rhombohedral CsGeCl3 (R3m) by G0W0 with the Wannier-Mott model (from r2SCAN) -> lowest direct excitonic transition energy from G₀W₀ and the Bethe–Salpeter equation 3.23 eV
cesium hexachlorobismuthate(III) (Cs₃BiCl₆) (Fm3̄m) by r2SCAN, of the electrons alone -> birefringence δ 0.000, refractive index n 1.633 [experiment: Cs3BiCl6 (C2/c): refractive index = 1.754 (at 589 nm, greatest principal value)]